Simulation summary

DFT (LDA) predicts that KNO3-IV(0 1 0) (thickness t = 10.6 Å) has a mean distance to the nearest neighbour of 1.528 Å, a distance between the film's outermost nuclei of 9.832 Å and a shortest distance between two atoms of 1.228 Å.
DFT-r2SCAN predicts that hexagonal WSi2(0001) (thickness t = 6.6 Å) has a mean distance to the nearest neighbour of 2.515 Å, a distance between the film's outermost nuclei of 4.538 Å and a shortest distance between two atoms of 2.437 Å.
DFT-PBEsol gives Al2GaP2As(0 1 0) (space group Imm2, no. 44) (thickness t = 11.7 Å) a mean distance to the nearest neighbour of 2.362 Å, a distance between the film's outermost nuclei of 10.20 Å and a shortest distance between two atoms of 2.330 Å.
r²SCAN+D3(BJ) predicts that an atomically thin sheet of MoTe4Br (space group P-1, no. 2) (2-layer-thick film) has a mean distance to the nearest neighbour of 2.756 Å, a height between the outermost atoms of 11.19 Å and a mean spacing of the layers of 6.656 Å.
DFT-PBEsol predicts that w-BN(11-20) (thickness t = 8.9 Å) has a mean distance to the nearest neighbour of 1.507 Å, a distance between the film's outermost nuclei of 7.545 Å and a shortest distance between two atoms of 1.414 Å.
DFT-PBEsol gives the (001) surface of CsI (space group Fm-3m) (15.3 Å film) a mean distance to the nearest neighbour of 3.791 Å, a distance between the film's outermost nuclei of 11.45 Å and a shortest distance between two atoms of 3.776 Å.
DFT-PBEsol gives GaLiS2(1 0 0) (space group Pmn21, no. 31) (thickness t = 5.7 Å) a mean distance to the nearest neighbour of 2.240 Å, a distance between the film's outermost nuclei of 4.297 Å and a shortest distance between two atoms of 2.144 Å.
DFT-PBE gives In5P2As3(11-20) (space group R3m, no. 160) (thickness t = 4.3 Å) a mean distance to the nearest neighbour of 2.564 Å, a distance between the film's outermost nuclei of 2.828 Å and a shortest distance between two atoms of 2.513 Å.
DFT-PBEsol gives Al2InP2As(11-20) (space group P3m1, no. 156) (thickness t = 8.0 Å) a mean distance to the nearest neighbour of 2.395 Å, a distance between the film's outermost nuclei of 7.103 Å and a shortest distance between two atoms of 2.322 Å.
DFT-PBEsol gives corundum-type In2O3(0001) (space group R-3c, no. 167) (thickness t = 4.9 Å) a mean distance to the nearest neighbour of 2.024 Å, a distance between the film's outermost nuclei of 3.118 Å and a shortest distance between two atoms of 1.991 Å.
DFT-PBE gives the (100) surface of Ni2GeSi (space group P21) (14.0 Å film) a mean distance to the nearest neighbour of 2.358 Å, a distance between the film's outermost nuclei of 12.83 Å and a shortest distance between two atoms of 2.266 Å.
DFT-PBEsol predicts that Al4P3As(0 1 0) (space group Cm, no. 8) (thickness t = 7.8 Å) has a mean distance to the nearest neighbour of 2.352 Å, a distance between the film's outermost nuclei of 6.538 Å and a shortest distance between two atoms of 2.327 Å.